Computed values

| crystal | space group | system | theory | remark | defect formation enthalpy ΔHf [eV] |
|---|---|---|---|---|---|
| K3Au3As2 | R-3m | neutral As vacancy, 32-atom cell, from the pure elements | PBEsol+D3(BJ) | doubtful: it includes the strain energy of another functional's geometry | 2.36 |
| Y2Ge | P31m, No. 157 | neutral point defect v_{Ge} (site 1 of 2), Y-rich environment, 27 atoms per supercell | r²SCAN | - | 1.36 |
| Ti2NbZn | I4/mmm, No. 139 | neutral point defect v_{Ti}, 36-atom cell, μi = μi(pure element) | r²SCAN | - | 1.86 |
| Sc6Sn2O | P-3m1, No. 164 | neutral point defect Sc_{Sn}, 27-atom cell, μi = μi(pure element) | PET-MAD-S 1.6 (machine-learned potential) | - | 1.86 |
| C2BiO3 | C2/m | neutral O vacancy (1-fold site), 36-atom cell, from the pure elements | PBEsol+D3(BJ) | doubtful: it includes the strain energy of another functional's geometry | 3.90 |
| Sn3Si2 | Cm | neutral Sn vacancy (site 1 of 6), 30-atom cell, Si-rich | PBEsol | - | 1.15 |
| TaWSi4 | C2/m | neutral Si vacancy (next to 5 Si, 2 Ta and 3 W), 36-atom cell, from the pure elements | HSE06 | doubtful: it includes the strain energy of another functional's geometry | 3.22 |
| Fe3Ir | Fm-3m, No. 225 | neutral point defect v_{Fe} (next to 8 Fe), Ir-rich environment, 32 atoms per supercell | r2SCAN+rVV10 | - | 1.71 |
| TaWMo2C4 | P3m1, No. 156 | neutral point defect v_{Mo} (site 2 of 2), 32-atom cell, μi = μi(pure element) | PBEsol | - | 6.12 |
| Zn7S6Se | R3m | neutral S vacancy (site 2 of 6), 42-atom cell, from the pure elements | r2SCAN+D3(BJ)-ATM | - | 4.25 |
| LaY2ScIn4 | R-3m, No. 166 | neutral point defect In_{Y}, 32-atom cell, μi = μi(pure element) | HSE06 | doubtful: it includes the strain energy of another functional's geometry | 0.46 |
| Mg2Cd3Zn3O8 | Pm | neutral Mg interstitial, 32-atom cell, from the pure elements | r2SCAN+rVV10 | - | -0.44 |
| Ba8Pd3Cu | R-3m, No. 166 | neutral point defect v_{Pd}, 24-atom cell, μi = μi(pure element) | PET-MAD-S 1.6 (machine-learned potential) | - | 1.35 |
| LiSnBr3 | - | neutral Li vacancy in a sheet, 20-atom cell, from the pure elements | HSE06 | doubtful: it includes the strain energy of another functional's geometry | 3.49 |
| Pt9Pd2Au | P4/mmm, No. 123 | neutral point defect v_{Pt} (site 2 of 4), 24-atom cell, μi = μi(pure element) | PBEsol | doubtful | 1.07 |
| Zr3GaO | Cmcm, No. 63 | neutral point defect Ga_{Zr} (15-fold site), 30-atom cell, μi = μi(pure element) | r2SCAN+D3(BJ)+SOC | - | 1.37 |